DFT results

trigonal SrBi2O6 (No. 162) by PBEsol -> Hill-averaged shear modulus GH 35.86 GPa, modulus of elasticity (Hill average) 93.56 GPa, C11 170.4 GPa, C12 90.23 GPa, C13 47.97 GPa
CsCl-type CsBr (Pm-3m) by r2SCAN -> Hill-averaged shear modulus GH 9.50 GPa, modulus of elasticity (Hill average) 23.71 GPa, C11 30.73 GPa, C12 8.10 GPa, C44 8.46 GPa [expt.: shear modulus 8.8 GPa (cubic, 293 K, polycrystal average from single-crystal data), Young's modulus 23 GPa (cubic, 293 K, polycrystalline average calculated from single-crystal elastic data), C11 30.63 GPa (CsCl type, single crystal, 298 K), C12 8.07 GPa (CsCl type, single crystal, 298 K, adiabatic), C44 7.5 GPa (CsCl structure, single crystal, 298 K, adiabatic, ultrasonic)]